Simulation summary

Q: What does HISS give for orthorhombic CrTi2 (Cmcm, no. 63) (+2.4% axial strain in the [010] direction)?
A: The DOS near EF (about ±0.2 eV) is 0.826 states/eV per atom, the strain energy is 5.987 meV/atom and the uniaxial stress (+ tensile, − compressive) is 5.191 GPa.

Task: estimate the PET-OMAD-S (machine-learned potential) result for orthorhombic CuAuIrTi (Pmmm, no. 47).
Answer: volume per atom 14.2 Å³/atom

Q: What does GGA-PBEsol give for InGaB2N4 (I-42m) (remark: without LO-TO splitting)?
A: The highest phonon wavenumber at q = 0 (without LO–TO splitting) is 897 cm-1.

Task: estimate the PET-OMat-S (machine-learned potential) result for tetragonal ZnK2O2 (I4/mmm, no. 139) (remark: without LO-TO splitting).
Answer: highest phonon wavenumber at q = 0 (without LO–TO splitting) 729 cm-1

Task: estimate the GGA-PBEsol result for rhombohedral Cd4SSe2Te (R3m, no. 160).
Answer: ΔEf -0.43 eV atom⁻¹

Q: What does GGA-PBEsol give for tetragonal TiAu2Li2S4 (I-42m, no. 121)?
A: The theoretical band gap is 0.96 eV.

Q: What does GGA-PBEsol give for monoclinic Hf4SiGe3 (Pm, no. 6)?
A: The K0 is 145 GPa.

Q: What does MACE-MPA-0 (machine-learned potential) give for cubic Y3SiC (Pm-3m, no. 221)?
A: The Voigt–Reuss–Hill shear modulus is 58.30 GPa, the polycrystalline Young's modulus (Hill) is 144.3 GPa, the stiffness matrix element C11 is 182.9 GPa, the stiffness matrix element C12 is 46.05 GPa, the stiffness matrix element C44 is 52.37 GPa and the VRH Poisson's ratio is 0.238.

Q: What does r²SCAN give for tetragonal HgNa2F5 (P4/mmm, no. 123)?
A: The ΔEf is -1.85 eV atom⁻¹.

Task: estimate the PET-OMat-S (machine-learned potential) result for Sc3In3GaN7 (R3m) (remark: without LO-TO splitting).
Answer: highest phonon wavenumber at q = 0 (without LO–TO splitting) 616 cm-1

Task: estimate the PET-OMat-S+D3(BJ) (machine-learned potential) result for orthorhombic SnGeO4 (Cmmm, no. 65) (+3% equibiaxial strain in (001)).
Answer: volume per atom 11.4 Å³/atom

Task: estimate the GGA-PBEsol result for Rb2AgAlBr6 (Fm-3m) (on the lattice of Rb2AgAlCl6) (remark: doubtful).
Answer: average electronic part of the relative permittivity 4.485 and long-wavelength index of refraction (isotropic average) 2.118

Task: estimate the r²SCAN result for Be2Ge2BiSb3 (C2).
Answer: average Ge-site bond length (4 nearest neighbors) 2.675 angstrom

Q: What does HSE give for rhombohedral B6Ge (R-3m, no. 166) (remark: without LO-TO splitting)?
A: The highest phonon wavenumber at q = 0 (without LO–TO splitting) is 1008 cm-1.

Q: What does PET-MAD-S 1.6 (machine-learned potential) give for orthorhombic InAlBaSe2Te2 (Ama2, no. 40)?
A: The Voigt–Reuss–Hill shear modulus is 12.77 GPa, the polycrystalline Young's modulus (Hill) is 32.57 GPa, the maximum zone-centre phonon frequency ω_max of the modelled cell is 353.5 cm-1, the energy of mixing ΔE_mix (reference states: BaAl2Se2Te2 and BaIn2Se2Te2, both in space group Cccm) is 4.396 meV/atom, the VRH Poisson's ratio is 0.276 and the longitudinal wave speed cL in a polycrystal is 2.934 km s⁻¹.

Task: estimate the PBEsol+D3 result for tetragonal Cd3Mg2Se5 (I-4m2, no. 119) (+1% equibiaxial strain in (001)).
Answer: strain energy 0.599 meV/atom and average in-plane normal stress (+ tensile, − compressive) 0.350 GPa